DFT results

When a Ga atom (bonded to 5 O; 2.74 Å from the defect) at an O vacancy holding one H (charge +1; as H on metal; the missing O was bonded to 3 In and 1 Zn; nearest metals In at 2.1 Å, In at 2.1 Å, In at 2.5 Å, Zn at 2.7 Å and Ga at 3.1 Å) in a-InGaZnO₄ cooled at a rate of 3 × 10¹² K/s is calculated with DFT-r2SCAN (remark: such values missed their lab check; a learned potential made the glass), the ⁷¹Ga quadrupolar coupling constant C_Q is 20.9 MHz and the EFG tensor asymmetry is 0.23.